Crystal & Space group & Functional & Result \\
\hline
Cu2Ag2Au3Zn4 & P-3m1 & DFT (r2SCAN) & shortest Cu–Zn distance 2.57 Å; shortest Au–Zn distance 2.58 Å; shortest Cu–Au distance 2.65 Å; shortest Ag–Zn distance 2.66 Å \\
hexagonal AsBaLi & P-6m2 & r2SCAN+rVV10 & shortest Li–As distance 2.60 Å; shortest Li–Ba distance 3.46 Å \\